Computed values

Calculations on a (001)-oriented surface of monoclinic CoRh in C2/m, #12 (15.8 Å thin film) with PBEsol yield an average nearest-neighbor distance of 2.509 Å, a slab thickness d between the centres of the outermost atoms of 14.12 Å and a minimum atomic pair distance r_min of 2.453 Å. Calculations on a neutral Si vacancy (V_{Si}) (site 1 of 10) in monoclinic SnGeSi10 in Cm, #8 (36-atom supercell) with PBEsol yield a computed E_LUMO − E_HOMO of 0.000 eV.